DFT results

Within r²SCAN+rVV10, SiO2 [P2/m, #10] is found to have a total magnetic moment per atom of 0.00 Bohr magnetons per atom. Cs3TaO3(O2) [Cm] was studied in DFT (r2SCAN), where its total magnetic moment per atom equals 0.00 Bohr magnetons per atom. NaLa23V7O44(PO4) [P1] was studied in hybrid DFT (HSE06) (remark: the magnetic order is undecided), where its total magnetic moment per atom equals 0.17 Bohr magnetons per atom. Within DFT (r2SCAN), Sc2Hf3Si3 [P63/mcm, #193] is found to have a total magnetic moment per atom of 0.00 Bohr magnetons per atom. ZnAl2Te4 [Pnma, #62] was studied in HSE06+D3, where its total magnetic moment per atom equals 0.00 Bohr magnetons per atom. ordered Sn1.5Ge0.5O3 [R3, #146] was studied in DFT (r2SCAN), where its total magnetic moment per atom equals 0.00 Bohr magnetons per atom. Ba7CuFe8As16O44 [Amm2, #38] was studied in r²SCAN+U, where its total magnetic moment per atom equals 0.00 Bohr magnetons per atom. CsNO3 [Pa-3, #205] was studied in DFT (r2SCAN), where its total magnetic moment per atom equals 0.00 Bohr magnetons per atom. Cs3Ag14Cd10 [P-3] was studied in r²SCAN+rVV10, where its total magnetic moment per atom equals 0.00 Bohr magnetons per atom. Within r²SCAN+U, Ni37Os2O40 [P1, #1] is found to have a total magnetic moment per atom of 0.03 Bohr magnetons per atom. Within DFT (r2SCAN), Tb2CdTe4 [Fd-3m] (remark: 4f moments left out) is found to have a total magnetic moment per atom of 0.00 Bohr magnetons per atom. KCoP2O7 [P21/c, #14] was studied in r²SCAN+U, where its total magnetic moment per atom equals 0.00 Bohr magnetons per atom. Within DFT (r2SCAN), Ca2MnIr2 [Immm, #71] is found to have a total magnetic moment per atom of 0.00 Bohr magnetons per atom. Within DFT (r2SCAN), PdAsO4 [P2/m] is found to have a total magnetic moment per atom of 0.00 Bohr magnetons per atom. Within DFT (r2SCAN), Rb2NaTmF6 [I4/m, #87] (remark: 4f moments left out) is found to have a total magnetic moment per atom of 0.00 Bohr magnetons per atom. CaTa4O11 [P6322, #182] was studied in DFT (r2SCAN), where its total magnetic moment per atom equals 0.00 Bohr magnetons per atom. Within DFT (r2SCAN), Zr3Re5Co [R-3, #148] is found to have a total magnetic moment per atom of 0.00 Bohr magnetons per atom. Within r²SCAN+U+rVV10, CuGa2Ge4O12 [C2, #5] (remark: the magnetic order is undecided) is found to have a total magnetic moment per atom of 0.05 Bohr magnetons per atom. RbHf2SbS6 [C2/m, #12] was studied in DFT (r2SCAN), where its total magnetic moment per atom equals 0.00 Bohr magnetons per atom. Within r²SCAN+rVV10, ThSnSe3 [Cmcm, #63] is found to have a total magnetic moment per atom of 0.00 Bohr magnetons per atom. Within DFT (r2SCAN), CoRuAl2 [Fm-3m, #225] is found to have a total magnetic moment per atom of 0.00 Bohr magnetons per atom. Within r²SCAN+D4, ZrNbTe4 [P2/m, #10] (remark: the magnetic order is undecided) is found to have a total magnetic moment per atom of 0.00 Bohr magnetons per atom. Pb2HfO6 [P42/mnm] was studied in DFT (r2SCAN), where its total magnetic moment per atom equals 0.00 Bohr magnetons per atom. NaAg3Ru4O12 [R-3m, #166] was studied in DFT (r2SCAN), where its total magnetic moment per atom equals 0.00 Bohr magnetons per atom.